First-principles data

Calculations on F substituting for N (next to 4 Ta and 2 W) in TaWN2 [Pmm2] (6.25% F) with PBEsol yield a unit-cell edge length a of 2.878 Å, a cell length b of 2.896 Å, a lattice parameter c of 5.024 Å and a volume change per atom of 1.327 %. Calculations on the (0001) surface plane of Co$_{2}$Mn [#164] (17.8-Å-thick slab) with PBE (remark: doubtful) yield a calculated VBM–CBM gap of 0.00 eV. With PBEsol, we obtain for HfZrO4 [P21] a min. internuclear distance of 2.031 Å. With PBE0@PBE, we obtain for Cs at the Rb position in CsCl-type IRb (substituted fraction x = 1/16) a calculated widest DOS gap near the Fermi level E$_{F}$ of 5.285 eV and a calculated HOMO-LUMO energy gap ΔE$_{HL}$ of 5.285 eV. In experiments on undoped IRb (phase not stated), the band gap is 6.26 eV (10 K). With PBEsol, we obtain for a (110) film of CoPt (thickness ~11 Å, Si replacing the outermost Pt atoms) a work function Φ of 4.63 eV. Calculations on In at the W position (site 1 of 2) in MoNbS$_{8}$W$_{2}$ [#156] (substituted fraction x = 1/6) with PET-MAD-S 1.6 (machine-learned potential) (remark: doubtful: it includes the strain energy of another functional's geometry) yield a substitutional energy of 3.86 eV. Calculations on Ba2PbZr2TiO9 [P3m1] with PBE yield a density of 6.631 g/cm^3, a nearest-neighbor distance averaged over all atoms of 2.172 Å, a unit-cell edge length a of 5.854 Å, a lattice parameter c of 7.223 Å and a Ba–neighbour distance averaged over the 3 closest atoms of 2.861 Å. With LDA, we obtain for the (010) surface of Be3ZnSTeSe2 [Cm] (15.2 Å film) an electron affinity of 4.21 eV.